At the rigid-ion Morse (force field) level, BaSrO2 (space group P4/mmm) (remark: doubtful: the cell and its end members may not have kept one structure) shows an excess enthalpy over a mechanical mixture of Fm-3m BaO and Fm-3m SrO of 38.45 meV atom⁻¹.